DFT results

La3RuGa3Ge2 in P-62m; r2SCAN; interband contribution to ε_2 at 3 eV: 20; interband contribution to ε_2 at 5 eV: 7.2
tetragonal Y3Rh2Sn in P4/mmm, no. 123; r2SCAN; interband contribution to ε_2 at 3 eV: 13; interband contribution to ε_2 at 5 eV: 8.5
tetragonal Ba2La2Bi2P in I4/mmm, no. 139; r2SCAN+rVV10; interband contribution to ε_2 at 0.5 eV: 12; interband contribution to ε_2 at 0.75 eV: 5.3; interband contribution to ε_2 at 1 eV: 3.6; interband contribution to ε_2 at 1.25 eV: 4.4; interband contribution to ε_2 at 1.5 eV: 5.8; interband contribution to ε_2 at 2 eV: 9.1
cubic Ca12Cu6In in Im-3, no. 204; r2SCAN; interband contribution to ε_2 at 3 eV: 5.2; interband contribution to ε_2 at 5 eV: 2.8
tetragonal Ca2PdPt3Sb4 in P-4m2, no. 115; r2SCAN; interband contribution to ε_2 at 0.5 eV: 63; interband contribution to ε_2 at 0.75 eV: 43; interband contribution to ε_2 at 1 eV: 27; interband contribution to ε_2 at 1.25 eV: 23; interband contribution to ε_2 at 1.5 eV: 19; interband contribution to ε_2 at 2 eV: 8.6
Ti4ZnGa3 in Fmmm; r2SCAN; interband contribution to ε_2 at 0.5 eV: 50; interband contribution to ε_2 at 0.75 eV: 33; interband contribution to ε_2 at 1 eV: 23; interband contribution to ε_2 at 1.25 eV: 19; interband contribution to ε_2 at 1.5 eV: 19; interband contribution to ε_2 at 2 eV: 17
YPd15Sb4 in P4/mmm; r2SCAN; interband contribution to ε_2 at 0.5 eV: 72; interband contribution to ε_2 at 0.75 eV: 44; interband contribution to ε_2 at 1 eV: 31; interband contribution to ε_2 at 1.25 eV: 23; interband contribution to ε_2 at 1.5 eV: 30; interband contribution to ε_2 at 2 eV: 29
tetragonal CaYNiO4 in I4mm, no. 107; r2SCAN+U; interband contribution to ε_2 at 3 eV: 1.6; interband contribution to ε_2 at 5 eV: 0.73
tetragonal LaBiS in P4/nmm, no. 129; r2SCAN+rVV10; interband contribution to ε_2 at 3 eV: 9.5; interband contribution to ε_2 at 5 eV: 8.9
La2NiSn in Pnma; r2SCAN; interband contribution to ε_2 at 3 eV: 12; interband contribution to ε_2 at 5 eV: 8.0
orthorhombic MoCr2B4 in Immm, no. 71; r2SCAN; interband contribution to ε_2 at 0.5 eV: 88; interband contribution to ε_2 at 0.75 eV: 62; interband contribution to ε_2 at 1 eV: 46; interband contribution to ε_2 at 1.25 eV: 48; interband contribution to ε_2 at 1.5 eV: 37; interband contribution to ε_2 at 2 eV: 22
tetragonal Mg3In2Sn in P4/mmm, no. 123; r2SCAN; interband contribution to ε_2 at 3 eV: 7.8; interband contribution to ε_2 at 5 eV: 1.5